Computed values

crystal  symmetry  functional  result  experiment
orthorhombic CaBrCl  Pnma, #62  r2SCAN+rVV10  density 3.57 g/cm³; energy above competing phases 18 meV/atom; cohesive energy 4.20 eV/atom  -
vysotskite (PdS)  P4_2/m, #84  GGA-PBE  density 6.51 g/cm³; energy above competing phases -103 meV/atom; cohesive energy 3.77 eV/atom; states at Fermi level 0.02 per eV per atom  density 6.6 g/cm³ (B34), cohesive energy 724 kJ/mol (heats of formation)
tetragonal CdIn2SnSe4  I-42m, #121  r2SCAN+rVV10  density 5.90 g/cm³; energy above competing phases 178 meV/atom; cohesive energy 3.07 eV/atom  -
CsAgH2  R-3c  r²SCAN  density 4.26 g/cm³; energy above competing phases 31 meV/atom; cohesive energy 2.16 eV/atom  -
cubic Li2NiH6  Fm-3m, #225  r²SCAN  density 2.02 g/cm³; cohesive energy 2.68 eV/atom  -
tetragonal ThSbN  P4/nmm, #129  r²SCAN  density 8.61 g/cm³; cohesive energy 5.90 eV/atom; states at Fermi level 0.184 per eV per atom  -
orthorhombic WNCl2  Imm2, #44  r2SCAN+U+rVV10  density 5.54 g/cm³; energy above competing phases 205 meV/atom  -
orthorhombic LuSBr  Pmmn, #59  r²SCAN  density 5.41 g/cm³; energy above competing phases -18 meV/atom; cohesive energy 5.11 eV/atom  density 5.67 g/cm³ (FeOCl type, X-ray density)
rhombohedral Li2V5F12  R-3, #148  r2SCAN+rVV10  density 3.76 g/cm³; energy above competing phases 93 meV/atom; cohesive energy 5.02 eV/atom  -
trigonal Na2BaW2O8  P-3, #147  r²SCAN  density 4.24 g/cm³; energy above competing phases 82 meV/atom; cohesive energy 5.80 eV/atom  -
rhombohedral KPdRhF6  R3, #146  r²SCAN  density 4.43 g/cm³; energy above competing phases 40 meV/atom; cohesive energy 3.69 eV/atom  -
vacancy-ordered double perovskite Cs2PtI6  -  r2SCAN+rVV10  density 5.58 g/cm³; energy above competing phases -77 meV/atom; cohesive energy 2.79 eV/atom  -